formula; space group; case; theory; remark; specific surface energy [J m-2]
trigonal Mg4S3Te(11-20) slab; P3m1, No. 156; 4.2 Å film; DFT (PBEsol); -; 0.4
γ-TiAl; P4/mmm; (110) surface, 17.9 Å film; DFT-LDA; doubtful: it includes the strain energy of another functional's geometry; 1.9